1. monoclinic In4GaAsSb4 in #8: MACE-MPA-0 (machine-learned potential) heat of formation -0.14 eV atom⁻¹
2. rhombohedral Be3ZnS2Te2 in #160: vdW-DF-cx heat of formation -0.58 eV atom⁻¹
3. hexagonal CoAg in #194: MACE-MPA-0 (machine-learned potential) heat of formation 0.45 eV atom⁻¹
4. tetragonal Sr2ZrRuO6 in #87: GGA-PBE (remark: doubtful: it includes the strain energy of another functional's geometry) heat of formation -2.62 eV atom⁻¹